DFT results

Task: estimate the DFT-PBE result for ScHfCo2 (Fm-3m).
Answer: a 6.289 angstrom, mass per unit volume 9.114 g cm⁻³ and mean NN distance 2.723 angstrom

Task: estimate the DFT-PBEsol result for WO2 (Pa-3, No. 205).
Answer: D(E) averaged from about 0.4 eV below to about 0.4 eV above EF 0.981 states/eV per atom